We ran PBEsol+U+D3(BJ) on KCu2AsO4 (space group I222, No. 23) and found that its orientationally averaged effective hole mass (harmonic average) is 1.136 m0. We ran GGA-PBEsol on Ga2YB2N5 (space group R3m) and found that its orientationally averaged effective hole mass (harmonic average) is 0.616 m0 and its 50th-percentile optical transition energy is 6.737 eV.